Simulation summary

At the optB86b-vdW on r2SCAN geometries level, dissolved Be in V2N (P-31m) (rich limits set by the pure elements or spontaneous vacancies, ignoring other compounds) (remark: the same calculation in r2SCAN missed its lab check; this route is in doubt) shows an equilibrium activation energy of diffusion by V vacancies, from its most stable site (V-rich) of 5.20 eV and an equilibrium activation energy of diffusion by V vacancies, from its most stable site (N-rich) of 3.31 eV.